DFT results

the reaction Ru(CH2CHCHCH)* → Ru* + CH2CHCHCH* on Ru(0001); harmonic transition-state theory on optB88-vdW//rev-vdW-DF2 (remark: the same calculation in rev-vdW-DF2 missed its lab check on barriers); base-10 logarithm of the forward reaction rate constant in s⁻¹ at 200 °C 7.5; base-10 logarithm of the forward reaction rate constant in s⁻¹ at 300 °C 8.4; base-10 logarithm of the forward reaction rate constant in s⁻¹ at 400 °C 9.1; log10 of the reverse rate constant in s⁻¹ at 300 °C, per site at unit coverages 6.7
the reaction CH3C(O)CC(CH3)O* → CH3C(C)O* + CH3CO* on Ir(111); harmonic transition-state theory on optB88-vdW//rev-vdW-DF2 (remark: the same calculation in rev-vdW-DF2 missed its lab check on barriers); base-10 logarithm of the forward reaction rate constant in s⁻¹ at 200 °C 4.0; base-10 logarithm of the forward reaction rate constant in s⁻¹ at 300 °C 5.4; base-10 logarithm of the forward reaction rate constant in s⁻¹ at 400 °C 6.4; log10 of the reverse rate constant in s⁻¹ at 300 °C, per site at unit coverages 1.7
bond scission of adsorbed OOH that gives O$_2$* and H* on rhodium (111); harmonic transition-state theory on r2SCAN+rVV10//rev-vdW-DF2 (remark: the same calculation in rev-vdW-DF2 missed its lab check on barriers; a bond is so stretched that an adsorbate may be little more than its pieces; the barrier may be far too high, as the path may not begin at the reactant's lowest pose; only an estimate, as no saddle converged; the slab's lower magnetic state isn't used); base-10 logarithm of the forward reaction rate constant in s⁻¹ at 200 °C 9.7; base-10 logarithm of the forward reaction rate constant in s⁻¹ at 300 °C 9.9; base-10 logarithm of the forward reaction rate constant in s⁻¹ at 400 °C 10.0
dissociation of adsorbed CH$_3$CH$_2$OH into adsorbed CH$_2$CH$_2$OH and H on F-precovered Mo(110) (10.7 F atoms per nm²), A = 1.12 nm²; harmonic transition-state theory on RPBE//rev-vdW-DF2 (remark: the layer has a lower arrangement that the search missed; the layer rearranges into a higher form than its reference, and a lower one may exist); base-10 logarithm of the forward reaction rate constant in s⁻¹ at 200 °C -0.5; base-10 logarithm of the forward reaction rate constant in s⁻¹ at 300 °C 1.7; base-10 logarithm of the forward reaction rate constant in s⁻¹ at 400 °C 3.2; log10 of the reverse rate constant in s⁻¹ at 300 °C, per site at unit coverages 3.5